melt-quenched amorphous InGaZnO4 (quench rate 270 K/ps), Ga atom (bonded to 4 O; 3.15 Å from the defect) at an O vacancy holding two H (charge +2; as one H on metal and a hydroxyl; the missing O was bonded to 2 In and 1 Ga; nearest metals Ga at 1.8 Å, In at 2.4 Å, Zn at 2.9 Å, In at 3.0 Å and In at 3.7 Å)
functional: HSE06 on r2SCAN geometries
remark: such values missed their lab check; a learned potential made the glass; the sign means little, as η is near 1
gallium-71 quadrupolar coupling C_Q: -17.6 MHz